{"compound": "In2GaB2AlAs6", "space_group": "Cm", "method": "DFT-PBEsol", "formation energy per atom [eV atom⁻¹]": -0.04}
{"compound": "GeSiN2O", "space_group": "P21", "system": "(100) surface plane, 14.4 Å film", "method": "DFT-PBEsol", "ionization energy [eV]": 6.85}
{"compound": "bcc Mo", "system": "(111) surface plane, 9.9 Å film", "method": "revPBE", "DOS within ~0.2 eV of EF [states/eV per atom]": 0.734}
{"compound": "Ti2Pt2GeSi", "space_group": "R3m", "system": "(11-20) surface, 10.4 Å film", "method": "DFT-r2SCAN", "surface energy γ [J/m2]": 2.20}
{"compound": "MgCd2PAs", "space_group": "P3m1", "method": "DFT (LDA)", "remark": "doubtful: the gap is so narrow that the bands may be crossed or inverted", "calculated minimum direct band gap [eV]": 0.092}
{"compound": "ordered Si0.5Sn0.5", "space_group": "F-43m", "system": "(110) surface plane, 8.5 Å film, hydrogen-capped", "method": "PET-OMAD-S (machine-learned potential)", "γ (relative to bulk and molecular H2) [J/m2]": 0.304}
{"compound": "Nb3SeS5", "space_group": "Cm", "method": "rev-vdW-DF2", "enthalpy of mixing ΔH_mix from the R3m end members NbSe2 and NbS2 [meV per atom]": -1.461}
{"compound": "ZrTiSe3Te", "space_group": "Pm", "method": "r2SCAN+rVV10", "DOS within ~0.4 eV of EF [states/eV per atom]": 0.272}